Calculated properties

At the r²SCAN level, neutral V_Pt (next to 4 Co, 4 Ni and 4 Pt) in CoPt2Ni2 [I4mm] (25-atom simulation cell) shows an average DOS within approximately ±0.4 eV of the Fermi level of 0.993 states/eV per atom, a near-EF spin polarization of -63.44 %, a net spin magnetic moment per cell of 21.36 μ_B and a largest local spin magnetic moment μ_spin of 2.164 μ_B. At the HISS level, Pd_Si in L12 Ni3Si (site fraction 1/8) shows an average DOS within approximately ±0.4 eV of the Fermi level of 0.264 states/eV per atom, a near-EF spin polarization of 13.59 %, a net spin magnetic moment per cell of 6.009 μ_B and a largest local spin magnetic moment μ_spin of 0.427 μ_B. According to HISS, TiV2Mn [Immm] has an average DOS within approximately ±0.4 eV of the Fermi level of 0.719 states/eV per atom. At the PBEsol level, a neutral Mg-on-Ag antisite in Mg4RhPd2Ag [R-3m] (32-atom cell) shows an average DOS within approximately ±0.4 eV of the Fermi level of 0.405 states/eV per atom. According to MS-PBEl, CoAl [P3m1] has an average DOS within approximately ±0.4 eV of the Fermi level of 0.572 states/eV per atom, a near-EF spin polarization of -31.41 % and a largest local spin magnetic moment μ_spin of 1.937 μ_B. At the HISS level, hexagonal Ti5Si3 shows an average DOS within approximately ±0.4 eV of the Fermi level of 0.384 states/eV per atom. According to HISS, W substituting for Mo in Ba2YMoO6 [Fm-3m] (1 in 4) has an average DOS within approximately ±0.4 eV of the Fermi level of 0.340 states/eV per atom. At the HISS level, HfTaPd6 [P63/mmc] shows an average DOS within approximately ±0.4 eV of the Fermi level of 0.211 states/eV per atom. According to r²SCAN, La substituting for Sr (4-fold site) in Sr5Ag3 [Fmmm] (1 in 20) has an average DOS within approximately ±0.4 eV of the Fermi level of 0.728 states/eV per atom. According to r²SCAN+D3(BJ)-ATM+SOC, Lu_Ir in A15 Nb3Ir (with 25% lutetium) has an average DOS within approximately ±0.4 eV of the Fermi level of 0.813 states/eV per atom. According to PBEsol+SOC, D022 NbPd3 [I4/mmm] has an average DOS within approximately ±0.4 eV of the Fermi level of 0.516 states/eV per atom. At the SCAN level, LaScAl2 [P4/mmm] shows an average DOS within approximately ±0.4 eV of the Fermi level of 0.556 states/eV per atom. At the HSE06 level, Ca_Mo in cubic perovskite BaMoO3 [Pm-3m] (site fraction 1/8) shows an average DOS within approximately ±0.4 eV of the Fermi level of 0.276 states/eV per atom. According to r²SCAN, Hf_Ti (site 1 of 2) in Ti2TaNbC4 [P4mm] (site fraction 1/8) has an average DOS within approximately ±0.4 eV of the Fermi level of 0.265 states/eV per atom. At the LDA level, neutral V_Te (site 2 of 3) in Ge5Te6 [C2/m] (33-atom simulation cell) shows an average DOS within approximately ±0.4 eV of the Fermi level of 0.358 states/eV per atom. At the HSE06 level, Au_Ga in V2GaC MAX phase (site fraction 1/8) shows an average DOS within approximately ±0.4 eV of the Fermi level of 0.409 states/eV per atom. According to r²SCAN+rVV10, Ba4Ag2O [P2_1/m] has an average DOS within approximately ±0.4 eV of the Fermi level of 0.696 states/eV per atom. At the HSE06 level, Hf_Ti (3-fold site) in Ti4AlC3 [P6_3/mmc] (with 4.17% hafnium) shows an average DOS within approximately ±0.4 eV of the Fermi level of 0.203 states/eV per atom. At the r²SCAN+SOC level, a neutral Ga interstitial in La8Ga2Si [P-1] (33-atom cell) shows an average DOS within approximately ±0.4 eV of the Fermi level of 1.000 states/eV per atom. According to rVV10, a neutral Ta-on-Hf antisite (next to 3 S and 3 Se) in Hf2TaS2Se4 [P3m1] (36-atom cell) has an average DOS within approximately ±0.4 eV of the Fermi level of 0.370 states/eV per atom. According to r²SCAN+rVV10, CoPt3Ni2Al5Cd [P1] (far pair) (remark: not the ground state) has an average DOS within approximately ±0.4 eV of the Fermi level of 0.333 states/eV per atom, a near-EF spin polarization of -6.85 %, a net spin magnetic moment per cell of 3.248 μ_B and a largest local spin magnetic moment μ_spin of 1.575 μ_B. At the M11-L level, Ir7Ga [Fm-3m] shows an average DOS within approximately ±0.4 eV of the Fermi level of 0.642 states/eV per atom. According to LDA, TiNb2WAl12 [Cmm2] has an average DOS within approximately ±0.4 eV of the Fermi level of 0.221 states/eV per atom. According to HLE17, Mo_V in Ti2VCN2 [I4/mmm] (site fraction 1/5) has an average DOS within approximately ±0.4 eV of the Fermi level of 0.493 states/eV per atom. According to r²SCAN+SOC, Ti_V (site 3 of 4) in V2Nb2C3Si [P3m1] (with 25% titanium) has an average DOS within approximately ±0.4 eV of the Fermi level of 0.460 states/eV per atom. According to HSE06, V3Cr3Mn2 [Pmmm] has an average DOS within approximately ±0.4 eV of the Fermi level of 0.417 states/eV per atom. According to HSE06, Ca2PtGe2 [C2/m] has an average DOS within approximately ±0.4 eV of the Fermi level of 0.318 states/eV per atom. At the PBEsol level, Ni_Cu in Pd2CuAs [Fm-3m] (site fraction 1/8) shows an average DOS within approximately ±0.4 eV of the Fermi level of 0.454 states/eV per atom. At the HSE06 level, neutral Ru_i in RuAgSn4 [Fmmm] (24-atom simulation cell) shows an average DOS within approximately ±0.4 eV of the Fermi level of 0.270 states/eV per atom. According to HSE06, SnSi5C3Ge3 [Pmm2] has an average DOS within approximately ±0.4 eV of the Fermi level of 0.046 states/eV per atom. According to N12, La_Ca in Sr2CaCu2 [P4/mbm] (site fraction 1/6) has an average DOS within approximately ±0.4 eV of the Fermi level of 0.826 states/eV per atom. According to r²SCAN, Ti2WCo [P4/mmm] has an average DOS within approximately ±0.4 eV of the Fermi level of 0.787 states/eV per atom, a near-EF spin polarization of 10.49 % and a largest local spin magnetic moment μ_spin of 1.201 μ_B.